formula, space group, system, theory, remark, result, experiment
SnPt3S4Se4, P2/m, -, r2SCAN, doubtful: it includes the strain energy of another functional's geometry, energy of formation -0.40 eV/atom, -
ScAlIn2N4, P2/m, "Cd(In) (site 2 of 2), biaxially strained by -1% in the ordered crystal's own (001) plane, 1 out of 8", PBE, -, substitution energy 1.69 eV, -
In2Ga2Te2SeS, Cm, -, MACE-MPA-0+D3(BJ) (machine-learned potential), -, energy of formation -0.43 eV/atom, -
GaAl4P4As(0 1 0) slab, Cm, 5.9 Å thin film, PBE, -, mean distance to the nearest neighbour 2.367 Å; distance between the film's outermost nuclei 4.556 Å; shortest distance between two atoms 2.333 Å, -
MnP-type nickel monogermanide(0 1 0) slab, -, 7.0 Å thin film, PBEsol, -, work function 4.63 eV, -
Ca2MgNi3H9, P-3m1, -, LDA, -, density of states within about 0.4 eV of the Fermi level 0.144 states/eV per atom, -
Ti2SiGe, Pmmm, -, PBEsol, -, lattice constant a 3.628 Å; lattice constant b 3.769 Å; lattice constant c 4.346 Å, -
aluminium nitride, Fm-3m, "C(N), C doping level: 6.25%", WC, -, theoretical widest gap near the Fermi level 4.105 eV; theoretical gap between filled and empty levels 0.000 eV, "undoped AlN (phase not stated): band gap 6.2 eV (extrapolated to 0 K, Varshni fit)"
lithium cesium chromate(1 1 0) slab, F-43m, 11.6 Å thin film, PBE0, doubtful, ionization energy 7.65 eV, -
Pb2HfTiO6, I4mm, "neutral O vacancy (next to 1 Hf), 30-atom cell, from the pure elements", PBE, -, defect formation energy 4.85 eV, -
demicheleite-(I) (bismuth thioiodide), -, "(0 1 0)-oriented surface, 4.2 Å thin film", HSE06@PBE, -, ionization energy 6.87 eV, BiSI (Pnma): ionisation energy 6.1 eV (approximate; BiOI contamination observed on sample surface)
Ge2SiN4(0 1 0) slab, P21/m, 7.5 Å thin film, PBE, -, ionization energy 5.83 eV, -
ScAlSb2, R3m, "Zr(Sc), 1 out of 7", PBE, -, lattice constant a 4.455 Å; lattice constant c 23.11 Å; mean distance from the doped site to its 4 nearest neighbours 2.825 Å; change in volume per atom -0.190 %, -
SnGe2SeTe2(11-20) slab, P3m1, 6.3 Å thin film, PBE, doubtful: it includes the strain energy of another functional's geometry, surface energy 0.32 J/m2, -
yttrium orthoniobate(1 0 0) slab, P21, 15.3 Å thin film, r2SCAN, -, electron affinity 3.93 eV, -
GeSi2(0 1 0) slab, Imma, H-terminated 17.5 Å slab, PBEsol, -, distance between the film's outermost nuclei other than H 15.58 Å; shortest distance between two atoms other than H 2.350 Å, -